Computed values

Compound  Case  Functional  Remark  E_seg vs. substitutional solute in bulk Mo (E_seg < 0: segregation favored) [eV]
Re at the Σ9 (114)[1-10] symmetric tilt grain boundary in bcc Mo  substituting on the most compressed Mo site, one solute atom per 0.84 nm²  DFT (r2SCAN)  this method missed its lab check  -0.56